First-principles data

Formula	Space group	System	Method	Result
Hg3Cd2S3Se2	Imm2, no. 44	-	DFT (r2SCAN)	longest Hg bond length in the first coordination shell 2.663 Å
PtRh2Co	I-4m2, no. 119	same cell size and shape as RuRh2Pt	WC	density of states within about 0.2 eV of the Fermi energy 1.505 states/eV per atom; mean magnitude of the group velocity on the Fermi surface 2.884 10⁵ m/s; spin polarization P close to the Fermi level -15.82 %; largest local spin magnetic moment μ_spin 1.924 μB